Simulation summary

Task: estimate the HISS result for IrMnPt₆ [I4/mmm, no. 139] ((001) plane strained biaxially by +2.4%, remaining dimensions unchanged).
Answer: magnetic moment 0.1 μ_B/atom

Q: What does WC give for AlCuGaY [Cmc2₁, no. 36] (remark: doubtful: it includes the strain energy of another functional's geometry)?
A: The ΔE_f is -0.5 eV/atom.